First-principles data

| compound | case | functional | Ea of the reverse step, with the products adsorbed apart as the reference [eV] | ΔETS relative to the clean surface (gas-phase reference for both) [eV] |
|---|---|---|---|---|
| BH3* dissociation to BH2* + H* on O/Mo(110) with 8.0 O atoms/nm² | periodic surface cell of 1.12 square nanometres | RPBE//rev-vdW-DF2 | 0.34 | 0.88 |